When NbTaK$_{2}$O$_{6}$ (#44) is calculated with r²SCAN, the energy of mixing from KNbO3 and KTaO3 in the Amm2 structure is 3.127 meV/atom.